Calculated properties

cubic Sc2O3 [Ia-3], interstitial Ru by DD-RSH-CAM (remark: a lower state may be missing; less sure for a partly filled d or f shell; the carriers may be the host's own; a charge may not be stable; the host's gap may be too wide; this method missed its lab check) => transition level ε(3+/4+) measured from the VBM 1.25 eV, transition level ε(3+/4+) measured down from the CBM 6.03 eV